- Hf4Ru5Ti (space group P4/mmm): r2SCAN imaginary part of the interband dielectric function at 0.5 eV 22, imaginary part of the interband dielectric function at 0.75 eV 30, imaginary part of the interband dielectric function at 1 eV 24, imaginary part of the interband dielectric function at 1.25 eV 21, imaginary part of the interband dielectric function at 1.5 eV 21, imaginary part of the interband dielectric function at 2 eV 26
- V3FeRu4 (space group R-3m): r2SCAN lightness (L*) 82, CIELAB a* 1, CIE 1976 b* coordinate -2, chroma in the CIE L*a*b* colour space 2
- Co8Hf2NbSc (space group R3m): r2SCAN plasma frequency 2.60 eV, square root of the mean-square Fermi velocity 2.24 ×10⁵ m/s, electrical resistivity times electron MFP 17.9 ×10⁻¹⁶ Ω m², lowest Drude plasma frequency 2.52 eV, maximum plasma frequency 2.65 eV, ρλ along the most favorable axis 17.2 ×10⁻¹⁶ Ω m²
- LiTmO2 (space group Pnma): HSE06 (remark: 4f levels left out) computed band-gap energy 6.44 eV
- Ge2Nb2Ru3 (space group R3m): r2SCAN conduction-band density-of-states effective mass 0.71 m₀, effective conduction band density of states (300 K) 1.5e+19 per cm³, gap to the next-higher conduction band 0.89 eV, hole effective mass mh* 0.61 m₀, density of states effective mass of holes 1.4 m₀, effective valence band density of states (300 K) 4.3e+19 per cm³
- Se4Sn5Te (space group I4): r2SCAN+rVV10 ΔEf -0.40 eV per atom
- AlAu2Zr3 (space group Fd-3m): r2SCAN imaginary part of the interband dielectric function at 3 eV 11, imaginary part of the interband dielectric function at 5 eV 9.6
- CaMg7Cu5 (space group Imm2): r2SCAN (remark: metallic, and in good metals electrons carry most of the heat) Pugh's ratio B/G 2.26, longitudinal acoustic velocity 5.06 km/s, shear-wave speed cs 2.67 km/s, Debye-averaged speed of sound 2.98 km/s, Debye temp. 341 K, minimum lattice thermal conductivity κ_min 0.85 W/mK
- Cl6CuI2Rb (space group P-1): r2SCAN+rVV10 ΔE_hull 102 meV per atom, atomisation energy per atom 2.36 eV per atom, ρ 3.31 g/cm^3, ΔEf with SOC -0.788 eV per atom
- Ba3LaS4 (space group Cmmm): r2SCAN+rVV10 average QTAIM charge of Ba 1.37 e, average QTAIM charge of La 1.81 e, average QTAIM charge of S -1.48 e
- Cs2S9Ti2 (space group R3): r2SCAN+rVV10 shifted to the HSE06 gap computed absorption onset energy minus bandgap 0.01 eV, direct absorption onset at α = 10 μm⁻¹ 2.06 eV, ideal PCE at 0.5 μm absorber thickness (direct transitions only) 22.0 %
- CaCl12Mg5 (space group C2/m): r2SCAN+rVV10 density of states effective mass of holes 2.8 m₀, effective valence band density of states (300 K) 1.2e+20 per cm³, energy separation ΔE to the next valence band 0.23 eV
- BiScSe3 (space group P2_1/m): r2SCAN+rVV10 CBM effective mass 0.67 m₀
- RbHgScF6 (space group P312): r2SCAN + SOC valence-band spin splitting Δv 27 meV, spin-orbit-induced spin splitting in the conduction band 0.00 meV
- BiCs2In7 (space group P-4m2): r2SCAN average volume of cesium atoms by Bader partitioning 36.8 Å3, average volume of indium atoms by Bader partitioning 32.3 Å3, average volume of bismuth atoms by Bader partitioning 38.6 Å3
- half-Heusler HfPtSn, 119Sn Mössbauer spectrum: r2SCAN Sn isomer shift relative to CaSnO3 or SnO2 1.42 mm/s, Sn Mössbauer ΔEQ 0.00 mm/s
- K4P2Se6·4H2O (space group Cmce): r2SCAN elastic tensor component C11 32.6 GPa, elastic tensor component C12 12.2 GPa, elastic tensor component C13 21.8 GPa, elastic tensor component C22 33.2 GPa, elastic tensor component C23 7.7 GPa, elastic tensor component C33 32.1 GPa
- AuBaCaTe3 (space group Cmcm): r2SCAN+rVV10 average volume of barium atoms by Bader partitioning 27.9 Å3, average volume of calcium atoms by Bader partitioning 14.4 Å3, average volume of gold atoms by Bader partitioning 26.4 Å3, average volume of tellurium atoms by Bader partitioning 41.3 Å3
- Ba4F10K (space group I4/m): r2SCAN dNN(Ba–F) 2.65 Å, dNN(K–F) 2.75 Å
- CoPaTe2 (space group R3m): r2SCAN+rVV10 shifted to the HSE06 gap computed absorption onset energy minus bandgap 0.43 eV, direct absorption onset at α = 10 μm⁻¹ 1.40 eV, linear absorption coefficient (direct transitions, 589 nm) 25 per μm, ideal PCE at 0.5 μm absorber thickness (direct transitions only) 17.3 %
- InSe6Sr5 (space group C2/m): r2SCAN+rVV10 conduction-band density-of-states effective mass 5.2 m₀, effective conduction band density of states (300 K) 3e+20 per cm³, ΔE to next CB (same spin) 1.13 eV, hole effective mass mh* 5.0 m₀, density of states effective mass of holes 9.0 m₀, effective valence band density of states (300 K) 6.8e+20 per cm³
- IO2PbSb (space group Cmcm): r2SCAN effective mass of holes in the c direction 0.78 m₀, mh* along b 1.2 m₀, m*h,a 1.2 m₀
- Cs2HgSe2 (space group Pbam): r2SCAN+rVV10 incompressibility 16 GPa
- Ca4Ga3Ge (space group Pmm2): r2SCAN Ca-3d N(EF) per eV per Ca atom 0.37, Ga-4s N(EF) per eV per Ga atom 0.023, Ga-4p N(EF) per eV per Ga atom 0.65, Ge-4s N(EF) per eV per Ge atom 0.014, Ge-4p N(EF) per eV per Ge atom 0.23
- Ag2AuMn (space group Pmm2): r2SCAN V/N 17.0 Å3/atom
- FeMg2O6W (space group P1): r2SCAN+U average volume of magnesium atoms by Bader partitioning 4.7 Å3, average volume of iron atoms by Bader partitioning 9.7 Å3, average volume of tungsten atoms by Bader partitioning 8.6 Å3, average volume of oxygen atoms by Bader partitioning 13.2 Å3
- As2Cs2O6Sn (space group P-3m1): r2SCAN basal-plane hole effective mass 3.2 m₀, effective mass of holes in the c direction 2.0 m₀
- GaPd5Sb (space group P4/mmm): r2SCAN modulus of elasticity in shear 57.5 GPa, Young's modulus 154 GPa, Poisson's ratio σ 0.34, ρ 10.4 g/cm^3, hydrostatic bulk modulus 155 GPa, universal anisotropy factor AU 0.75
- Au2NpRb2Te4 (space group C2/m): r2SCAN+rVV10 net magnetization 0.00 μ_B/atom
- FrHCl6 (space group C2/m): r2SCAN+rVV10 shifted to the HSE06 gap computed absorption onset energy minus bandgap 0.05 eV, direct absorption onset at α = 10 μm⁻¹ 3.91 eV, linear absorption coefficient (direct transitions, 589 nm) 0.00 per μm, ideal PCE at 0.5 μm absorber thickness (direct transitions only) 0.2 %
- YNi3Si (space group P4mm): r2SCAN incompressibility 146 GPa
- As4LaNi6 (space group P-6m2): r2SCAN abs. cross section per particle volume (small sphere in water, 400–700 nm) 15 μm²/μm³, abs. cross section per particle volume (small sphere in water, 700–1350 nm) 7.3 μm²/μm³